Calculated properties

Calculations on TS2 for H₃PO₄-assisted Si–N hydrolysis of Si(NHSiH₃)(OH)₂-NHSiH₃ (Si3N4 cluster model) in water (3 further explicit waters, etchant at 1 mol/L, associative path; at this point: H transfer) with B3LYP-D4/C-PCM yield a Si–N distance to the leaving group of 2.005 Å and an abs(ν_imag) of 577 cm⁻¹. With B3LYP-D4/C-PCM, we obtain for intermediate 1 for Si-N scission in Si(NH₂)F₂-NHSiH₃ (Si3N4 cluster model) by aqueous HF₂⁻ (3 further explicit waters, etchant at 1 mol/L, associative path; at this point: adduct) a Si–N distance to the leaving group of 1.731 Å. With B3LYP-D4/C-PCM, we obtain for the third transition state in the aqueous cleavage of the Si-N bond of Si(NH2)3-NHSiH3 (a cluster model of silicon nitride) by water (3 further explicit waters, in pure water, associative path; at this point: H transfer) a Si–N distance to the leaving group of 2.053 Å and an abs(ν_imag) of 638 cm⁻¹. With B3LYP-D4/C-PCM, we obtain for the transition state of the first step of aqueous silicon–nitrogen bond cleavage by HF₂⁻ in the silicon nitride model compound Si(OH)₃–NH₂ (3 further explicit waters, etchant at 1 mol/L, associative path; at this point: Si-F forms) a Si–N distance to the leaving group of 1.864 Å, an abs(ν_imag) of 131 cm⁻¹, a bond-forming Si–F distance of 2.478 Å and a ∠(incoming group···central atom–leaving group) of 168 deg. Calculations on the first intermediate in the aqueous cleavage of the Si-N bond of SiH2(NH2)-NHSiH3 (a cluster model of hydrogen-rich nitride or polysilazane) by F⁻ (3 further explicit waters, etchant at 1 mol/L, associative path; at this point: adduct) with B3LYP-D4/C-PCM yield a Si–N distance to the leaving group of 1.774 Å, a Si–F bond distance (new bond) of 1.816 Å and a bond angle between the newly attached and departing groups of 88 deg. Calculations on the second transition state in the aqueous cleavage of the Si-N bond of Si(CH3)(OH)2-NHSiH3 (a cluster model of SiCN) by HF (3 further explicit waters, etchant at 1 mol/L, associative path; at this point: Si-N breaks) with B3LYP-D4/C-PCM yield a Si–N distance to the leaving group of 2.439 Å and an abs(ν_imag) of 148 cm⁻¹. Calculations on the first intermediate in the aqueous cleavage of the Si-N bond of Si(NH2)3-NHBH2 (a cluster model of SiBN) by HF with H3O⁺ (3 further explicit waters, etchant at 1 mol/L, its parts already together, associative path; at this point: adduct) with B3LYP-D4/C-PCM yield a Si–N distance to the leaving group of 1.747 Å, a Si–O bond distance (new bond) of 1.900 Å and a bond angle between the newly attached and departing groups of 90 deg. With B3LYP-D4/C-PCM, we obtain for the third intermediate in the aqueous cleavage of the Si-N bond of SiF3-N(SiH3)2 (a cluster model of silicon nitride) by two HF (3 further explicit waters, etchant at 1 mol/L, its parts already together, associative path; at this point: adduct) a Si–N distance to the leaving group of 1.992 Å, a Si–O bond distance (new bond) of 1.851 Å and a bond angle between the newly attached and departing groups of 87 deg. With ωB97X-D3(BJ), we obtain for the transition state of the gas-phase reaction Hf(N(CH3)2)4 + cyclo[CH2SiH2CH2SiH2] → Hf(CH2SiH2CH2SiH2N(CH3)2)(N(CH3)2)3 (singlet path; second reactant: a molecular model of a carbosilane ring of two Si; surface modeled: a low-k organosilicate) (remark: another of the model's groups binds in the highest saddle, which may lie too low) a r(Si–N) for the bond being formed of 1.90 Å and a Mayer bond order between the bond-forming Si and N atoms of 0.73. Calculations on the first transition state in the aqueous cleavage of the Si-N bond of SiF3-NHSiH3 (a cluster model of silicon nitride) by HF with H3PO4 (3 further explicit waters, etchant at 1 mol/L, its parts already together, associative path; at this point: Si-F forms and H transfer) with B3LYP-D4/C-PCM yield a Si–N distance to the leaving group of 1.665 Å, an abs(ν_imag) of 89 cm⁻¹, a bond-forming Si–F distance of 2.687 Å and a ∠(incoming group···central atom–leaving group) of 78 deg. Calculations on the seventh transition state in the aqueous cleavage of the Si-N bond of Si(NH2)2(OH)-NHSiH3 (a cluster model of silicon nitride) by acetic acid (3 further explicit waters, etchant at 1 mol/L, associative path; at this point: Si-N breaks) with B3LYP-D4/C-PCM yield a Si–N distance to the leaving group of 2.494 Å and an abs(ν_imag) of 104 cm⁻¹. Calculations on the second transition state in the aqueous cleavage of the Si-N bond of Si(NHSiH3)3-NH2 (a cluster model of silicon nitride) by water (helped by F⁻) (3 further explicit waters, etchant at 1 mol/L, associative path; at this point: Si-N breaks) with B3LYP-D4/C-PCM yield a Si–N distance to the leaving group of 2.485 Å and an abs(ν_imag) of 111 cm⁻¹.